First-principles data

crystal & system & functional & remark & elastic constant C$_{11}$ [GPa] & elastic constant C$_{22}$ [GPa] & elastic constant C$_{33}$ [GPa] & elastic constant C$_{23}$ [GPa] & elastic constant C$_{13}$ [GPa] & elastic constant C$_{12}$ [GPa] \\
\hline
ZrO$_2$:Lu (Pca2₁, 6.25% cation-site substitution, 1.56% of O sites vacant for charge balance) & (001) film, -2% biaxial strain, Zr$_{30}$Lu$_2$O$_{63}$ SQS cell, single domain, axis 1 = long axis, axis 3 ∥ P (fluorite reference) & DFT-LDA & not checked against measurements & 432 & 390 & 413 & 154 & 153 & 212 \\